## Ba7Ir6O19 (C2/m)
r²SCAN results
elastic modulus c11: 220 GPa
elastic modulus c12: 81.1 GPa
elastic modulus c13: 79.2 GPa
elastic modulus c22: 181 GPa
elastic modulus c23: 66.4 GPa
elastic modulus c33: 177 GPa

## K2In3 (I4/mmm)
HSE06 results
calculated lowest direct bandgap: 0.71 eV
calculated Eg (with SOC): 0.49 eV

## Ca4SiP (P4/mmm)
r²SCAN results
N_3d(EF) of Ca in states/(eV·Ca atom): 0.51
N_3p(EF) of Si in states/(eV·Si atom): 0.074
N_3p(EF) of P in states/(eV·P atom): 0.032

## BaBiO3 (C2/m)
r²SCAN results
per-atom electron population of the occupied Ba(5p) states: 5.9
centroid of the occupied Ba 5p PDOS (EF = 0): -11.67 eV
per-atom electron population of the occupied Bi(6s) states: 1.3
centroid of the occupied Bi 6s PDOS (EF = 0): -8.99 eV
per-atom electron population of the occupied Bi(6p) states: 1.3
centroid of the occupied Bi 6p PDOS (EF = 0): -4.44 eV

## Ba8CaB6N12 (Pm-3m)
r²SCAN results
elastic modulus c11: 116 GPa
elastic modulus c12: 44.9 GPa
elastic modulus c44: 25.7 GPa

## C5H7Br2ClN2O (P21/c)
r2SCAN+rVV10 results
magnitude of e²qQ/h at the Cl site: 3.06 MHz
position of the highest-frequency peak in the chlorine NQR spectrum: 1.67 MHz

## ZrV2Al5 (I4/mmm)
r²SCAN results
interband contribution to ε2 at 3 eV: 18
interband contribution to ε2 at 5 eV: 13

## Sr3Mg4Ga4 (Immm)
r²SCAN results
volume per atom: 27 Å³/atom